| formula | symmetry | theory | result |
|---|---|---|---|
| La12Sn5S28 | P1, no. 1 | r²SCAN+rVV10 | mean Bader basin volume (La) 20.8 Å³; mean Bader basin volume (Sn) 16.1 Å³; mean Bader basin volume (S) 27.9 Å³ |
| Rb3Mn2Br8 | R-3m | r²SCAN+U+rVV10 | calculated band gap 0.00 eV |
| Pd4CuInP | P4/mmm, no. 123 | DFT (r2SCAN) | shear modulus 46.3 GPa; Young's modulus 127 GPa; Poisson ratio 0.37; density 9.91 g/cm³; hydrostatic bulk modulus 163 GPa; universal anisotropy index 0.71 |
| Th3P4-type Gd3S4 | - | DFT (r2SCAN) | electrons per atom (filled shells, Gd 5d) 1.9; electrons per atom (filled shells, Gd 4f) 7.1; band centre from the Fermi level (filled shells, Gd 4f) -6.41 eV; electrons per atom (filled shells, S 3p) 4.6; band centre from the Fermi level (filled shells, S 3p) -4.89 eV |